r2SCAN ΔSCF gives an O atom (neighbours Ga at 1.85 Å (which has 4 O), Ga at 1.88 Å (4 O), Ga at 1.89 Å (4 O)) in amorphous InGaZnO4 quenched at 3 K/ps (non-defective cell, melt-quench realization 5) (remark: not checked against measurements; a learned potential made the glass) a core-level O 1s binding-energy shift (relative to its element's mean in the defect-free film) of 0.58 eV.